Computed values

hydroxylated α-cristobalite SiO<sub>2</sub>(101) (4.9 OH/nm², single silanols), etch step (*O)3SiBr + HCl(g) → (*O)2SiBrCl + *OH (HCl breaking the Si-O back bond), simulation cell of 1.63 nm²; HSE06-D3(BJ)//r²SCAN+rVV10 with a CCSD(T) cluster correction (remark: r2SCAN+rVV10 missed its lab check on barriers); activation barrier relative to the adsorbed reactants: 1.89 eV; ΔE<sub>TS</sub> vs. isolated reactants: 1.55 eV; reverse activation barrier: 0.50 eV
Si(111), with one H on each top Si atom, etch step (*Si)3SiH + NH3(g) → (*Si)2SiH(NH2) + *SiH (NH3 breaking the Si-Si back bond), 1.15 nm² cell; ωB97M-V//r²SCAN+rVV10 (remark: r2SCAN+rVV10 missed its lab check on barriers); activation barrier relative to the adsorbed state: 1.93 eV; ΔE<sub>TS</sub> (relative to the separated reactants): 1.79 eV; reverse activation barrier, E<sub>a</sub>,rev: 1.27 eV; overall activation energy, taken as the largest climb from any state to a later one: 1.93 eV
otherwise clean Ge(001)-2×1, strained by −1.5% in its plane, reaction BH2* → BH* + H* (decomposition of an adsorbed fragment; the group's H moves to a surface Ge atom that is three or more bonds from its site, and its B atom bonds to a surface Ge atom that is two bonds from its site) at the two atoms of one dimer (Ge-BH2 and Ge-H), 2.48 nm² cell; rev-vdW-DF2//r²SCAN+rVV10 (remark: r2SCAN+rVV10 missed its lab check on barriers; a state with two lone dangling bonds may have a lower, spin-polarized form; the surface rearranged as it relaxed); barrier height: 1.76 eV; barrier for the reverse reaction: 0.92 eV
clean Si(001)-2×1, with its top two layers of Ge, reaction PH3(g) → PH2* + H* (dissociative adsorption) at the two atoms of one dimer (bare Ge and bare Ge), 2.36 nm² cell; r²SCAN+rVV10 (remark: this method missed its lab check on barriers); activation barrier relative to the adsorbed state: 0.96 eV; energy of the transition state above the separated reactants: -0.11 eV; barrier for the reverse reaction: 1.44 eV
hydroxylated α-Al2O3(1-102), with 4.1 terminal OH and 4.1 bridging OH per nm², etch step *Al + *OH + HBr(g) → *Al-Br + H2O(g) (HBr turning OH into H2O), 1.22 nm² cell; r²SCAN+rVV10 (remark: not checked against measurements; no saddle was found); ΔE‡ relative to the initial state: 0.00 eV